DFT results

1. SnPb5S6 (space group C2/m): PBEsol calculated energy band gap 0.00 eV
2. Sn2Ca12SiGeO4 (space group Pmm2): SevenNet-l3i5+D3(BJ) (machine-learned potential) V/N 21.2 Å^3/atom